Within r2SCAN with spin–orbit coupling, rhombohedral intermetallic Y2FeCo [R3m] is found to have a magnetic anisotropy constant of -0.51 MJ/m³ and a magnetic anisotropy energy of -0.14 meV per magnetic atom. Within r2SCAN+U, Ag2MnTeO6 [R3] (at 600 K) is found to have a median speed (heat carriers) of 2.3 km/s. Within r2SCAN with spin–orbit coupling, FeCoRh [I4mm] is found to have an orbital moments (spins along c, Fe) of 0.055 μB, an orbital moments (spins along c, Rh) of 0.060 μB, an orbital moments (spins along a, Fe) of 0.055 μB and an orbital moments (spins along a, Rh) of 0.068 μB. Within r2SCAN+rVV10, orthorhombic BaAu2SiS4 [I222] is found to have a field gradient Vzz (Au) of -44.3 ×10²¹ V/m² and a field gradient's asymmetry (Au) of 0.01. The Ba vacancy in monoclinic barium magnesium titanium nitride BaMg3TiN4 [Cm] was studied in HSE06, where its transition level below conduction band (-1/-2) equals 2.38 eV. PbSe (100)/SnO (001) was studied in r2SCAN+rVV10 with HSE06 band edges (remark: this method missed its lab check), where its conduction offset (film less substrate) equals 0.08 eV. NbPd14Au [P4/mmm] was studied in r²SCAN, where its field gradient Vzz (Au) equals 3.26 ×10²¹ V/m² and its field gradient's asymmetry (Au) equals 0.00. The 197Au Mössbauer spectrum of tetragonal intermetallic TiRhPtAu [I-4m2] was studied in r²SCAN, where its quadrupole splitting (Au) equals -1.98 mm/s, its field gradient Vzz (Au) equals -18.7 ×10²¹ V/m² and its field gradient's asymmetry (Au) equals 0.00.